Simulation summary

wurtzite Al0.75Sc0.25N alloyed with Y at 16.7% of the cation sites, film orientation (0001), -2% biaxial strain, Al28Sc12Y8N48 simulation cell, one quasi-random structure; r2SCAN+rVV10; mass density 3.824 g/cc; effective polar phonon frequency perpendicular to the c axis 574 1/cm; effective polar phonon frequency along c 477 1/cm
tetragonal (P42/nmc) ZrO2 with Ca on 9.38% of the cation sites and compensating vacancies on 4.69% of the O sites, stress-free, one quasi-random Zr29Ca3O61 cell; r2SCAN+rVV10; mass density 5.761 g/cc; effective polar phonon frequency 243 1/cm
ZrO2:Al (6.25 cat%) in the monoclinic P21/c phase with compensating V_O on 1.56% of sites, coherent with the (111) plane of the polar phase at +2% biaxial strain, in its own most stable orientation, one SQS supercell (Zr30Al2O63); r2SCAN+rVV10; mass density 5.865 g/cc; effective polar phonon frequency 322 1/cm
polar orthorhombic (Pca21) Hf0.5Zr0.5O2 with La on 6.25% of the cation sites and compensating vacancies on 1.56% of the O sites, film orientation (111), -3% biaxial strain, Hf15Zr15La2O63 simulation cell, one quasi-random structure; r2SCAN+rVV10; mass density 8.326 g/cc; effective polar phonon frequency 297 1/cm
N-doped monoclinic Hf0.5Zr0.5O2 (P21/c) with N on 3.12% of anion sites and charge-compensating vacancies on 1.56% of O sites, coherent with the (001) plane of the polar phase at +2% biaxial strain, in its own most stable orientation, one SQS supercell (Hf16Zr16O61N2); r2SCAN+rVV10; mass density 7.916 g/cc; effective polar phonon frequency 350 1/cm
solid Al2(NEt2)2(tBu)2Cl2, molecular crystal, space group P-1, 1 formula unit per primitive cell, hypothetical packing copied from the Ga analogue; rev-vdW-DF2; ρ 1.193 g/cc; lowest Γ-point optical phonon wavenumber 50 1/cm
ZrSi2 (zirconium disilicide) in Cmcm, randomly distributed O interstitials, N_defects/N_sites = 11.8/100; PBEsol; ρ 4.80 g/cc; ΔV/V_0 vs. the defect-free crystal with equal site count (uncertainty ≥ 0.5 percentage points) 8.2 %
(Ga, Ta) co-doped monoclinic Hf0.5Zr0.5O2 (P21/c) with 6.25% Ga and 6.25% Ta on the cation sites, zero stress, one Hf14Zr14Ga2Ta2O64 special quasirandom structure (SQS); r2SCAN+rVV10; mass density 8.020 g/cc; effective polar phonon frequency 341 1/cm
polar orthorhombic (Pca21) ZrO2 with Lu on 6.25% of the cation sites and compensating vacancies on 1.56% of the O sites, stress-free, one quasi-random Zr30Lu2O63 cell; r2SCAN+rVV10; mass density 6.224 g/cc; effective polar phonon frequency 301 1/cm
wurtzite AlN alloyed with Lu at 16.7% of the cation sites, film orientation (0001), -2% biaxial strain, Al40Lu8N48 simulation cell, one quasi-random structure; r2SCAN+rVV10; mass density 4.970 g/cc; effective polar phonon frequency perpendicular to the c axis 650 1/cm; effective polar phonon frequency along c 577 1/cm
HfO2:Mg (3.12 cat%) in the monoclinic P21/c phase with compensating V_O on 1.56% of sites, coherent with the (111) plane of the polar phase at +1% biaxial strain, in its own most stable orientation, one SQS supercell (Hf31MgO63); r2SCAN+rVV10; mass density 10.411 g/cc; effective polar phonon frequency 341 1/cm
monoclinic (P21/c) ZrO2 with La on 6.25% of the cation sites and Ta on 6.25% of the cation sites, clamped to the polar phase's (001) plane at +2% biaxial strain, in its own lowest orientation, one quasi-random Zr28La2Ta2O64 cell; r2SCAN+rVV10; mass density 6.100 g/cc; effective polar phonon frequency 325 1/cm